Computed values

| Crystal | Symmetry | System | Theory | Remark | Resistivity at 300 K [μΩ cm] |
|---|---|---|---|---|---|
| TaZrC | P31m | on the lattice of TaNbC | DFT-r2SCAN | - | 75.8 |
| WNbC | P4/nmm, no. 129 | - | DFT-r2SCAN | - | 28.9 |
| Al5PdY3 | P-62m, no. 189 | - | DFT-PBEsol | - | 24.5 |
| AgSrP | P-6m2, no. 187 | - | DFT-PBEsol | doubtful: two programs disagree under PBEsol | 102.4 |
| Al2CuNi | Fm-3m, no. 225 | - | DFT-r2SCAN | - | 5.3 |
| Nb4ZnGeC2 | P-6m2 | on the lattice of Nb4AlGeC2 | DFT-PBEsol | - | 61.6 |
| LaScPd2Ga2 | P-3m1 | - | DFT-PBEsol | - | 43.9 |
| Zr4Si2CN | P-3m1, no. 164 | - | DFT-PBEsol | - | 25.1 |
| Ga6HfSc | P4/mmm, no. 123 | - | DFT-PBEsol | - | 12.1 |
| Y3PdAl3Si2 | P-62m | - | DFT-PBEsol | - | 48.0 |
| ordered W0.5Mo0.5Rh3 | P-6m2, no. 187 | - | DFT-r2SCAN | - | 21.1 |
| PtAl6Si2 | P-62m | - | DFT-PBEsol | - | 19.6 |
| ZnNiRhLa | R3m, no. 160 | - | DFT-PBEsol | - | 33.0 |
| ordered Mo2BSn0.5Ge0.5 | P-6m2, no. 187 | - | DFT-PBEsol | - | 28.0 |
| Ga3Cu2Sr | P6/mmm, no. 191 | on the lattice of SrPd2Ga3 | DFT-PBEsol | - | 14.0 |
| TaNbRu6 | P4/mmm | - | DFT-PBEsol | - | 13.0 |
| AlZnLa | Ima2, no. 46 | - | DFT-PBEsol | doubtful | 59.7 |
| AgPt2Y | I4/mmm, no. 139 | - | DFT-r2SCAN | - | 8.9 |
| Zr5TiC3 | R3, no. 146 | on the lattice of TiTa5C3 | DFT-PBEsol | - | 46.4 |
| RuTi3 | P4/mmm, no. 123 | - | DFT-r2SCAN | - | 44.2 |
| Ga2IrRhBa | I-4m2, no. 119 | - | DFT-PBEsol | - | 34.8 |
| TiGeSi | F222 | - | DFT-PBEsol | - | 12.7 |
| Cu3Au-type Pt3Ti | - | - | DFT-PBEsol | - | 14.2 |
| Sc2YS3 | P-3m1, no. 164 | - | DFT-r2SCAN | doubtful | 32.5 |